## amorphous gallium-zinc oxide (1:1 Ga:Zn), Zn atom (bonded to 4 O; 3.25 Å from the defect) at interstitial H (charge -1; as H on metal; nearest metals Zn at 1.6 Å, Ga at 2.6 Å, Zn at 2.6 Å, Zn at 3.0 Å and Ga at 3.1 Å)
LAK on r²SCAN geometries results
remark: such values missed their lab check; a learned potential made the glass; usually not the lowest form at this charge
C_Q(⁶⁷Zn): 17.1 MHz

## amorphous InGaZnO_x (In/Ga/Zn molar ratio 5/1/6), Zn atom (bonded to 4 O; 3.43 Å from the defect) at an O vacancy holding two H (charge +2; as one H on metal and a hydroxyl; the missing O was bonded to 2 In and 1 Ga; nearest metals Ga at 1.7 Å, In at 2.1 Å, Zn at 3.2 Å, In at 3.3 Å and Zn at 3.4 Å)
LAK on r²SCAN geometries results
remark: such values missed their lab check; a learned potential made the glass
C_Q(⁶⁷Zn): -18.5 MHz

## amorphous gallium-zinc oxide (5:1 Ga:Zn), Zn atom (bonded to 4 O; 3.46 Å from the defect) at an O vacancy holding one H (charge +1; as H on metal; the missing O was bonded to 2 Ga and 1 Zn; nearest metals Ga at 1.9 Å, Ga at 2.0 Å, Ga at 3.2 Å, Ga at 3.3 Å and Zn at 3.5 Å)
HSE06 on r²SCAN geometries results
remark: such values missed their lab check; a learned potential made the glass
C_Q(⁶⁷Zn): 40.3 MHz

## amorphous In-Ga-Zn oxide (In:Ga:Zn = 5:1:3), Zn atom (bonded to 5 O; 2.24 Å from the defect) at an O vacancy (charge +2; the missing O was bonded to 2 In and 1 Zn; nearest metals Zn at 2.2 Å, In at 2.3 Å, In at 2.7 Å, Zn at 3.2 Å and In at 3.3 Å)
r2SCAN results
remark: such values missed their lab check; a learned potential made the glass
C_Q(⁶⁷Zn): -23.0 MHz
electric field gradient asymmetry parameter: 0.14

## amorphous In-Ga-Zn oxide (In:Ga:Zn = 1:1:4), Zn atom (with a share of the trapped electrons; neighbours O at 1.99, 1.99 and 2.17 Å; nearest metal Ga at 2.51 Å; 1.54 Å from the defect) at an O vacancy (charge 0; the missing O was bonded to 1 Ga and 2 Zn; nearest metals Zn at 1.5 Å, Ga at 1.6 Å, Zn at 1.8 Å, Zn at 3.4 Å and In at 3.6 Å)
LAK on r²SCAN geometries results
remark: such values missed their lab check; a learned potential made the glass; the sign means little, as η is near 1
C_Q(⁶⁷Zn): 18.0 MHz
electric field gradient asymmetry parameter: 0.95

## a-InGaZnO₄ at a low density of 5.24 g/cm³, Zn atom (bonded to 4 O; 3.34 Å from the defect) at an O vacancy (charge 0; the missing O was bonded to 3 In and 1 Zn; nearest metals In at 1.5 Å, In at 2.0 Å, Zn at 2.8 Å, In at 2.8 Å and In at 3.3 Å)
HSE06 on r²SCAN geometries results
remark: such values missed their lab check; a learned potential made the glass
C_Q(⁶⁷Zn): -23.7 MHz

## amorphous gallium-zinc oxide (1:5 Ga:Zn), Zn atom (bonded to 4 O at 1.83 to 2.03 Å), defect-free, quenched sample 2
LAK on r²SCAN geometries results
remark: such values missed their lab check; a learned potential made the glass; the sign means little, as η is near 1
C_Q(⁶⁷Zn): -25.8 MHz

## amorphous In-Ga-Zn oxide (In:Ga:Zn = 1:1:2), Zn atom (neighbours O at 1.82, 1.89 and 1.95 Å; nearest metal Zn at 2.68 Å; 3.0 Å from the defect) at an O vacancy (charge +2; the missing O was bonded to 2 In and 2 Zn; nearest metals Zn at 2.0 Å, In at 2.4 Å, In at 2.4 Å, Zn at 3.0 Å and Ga at 3.4 Å)
LAK on r²SCAN geometries results
remark: such values missed their lab check; a learned potential made the glass; includes a lasting rearrangement of the glass
C_Q(⁶⁷Zn): 55.2 MHz
electric field gradient asymmetry parameter: 0.47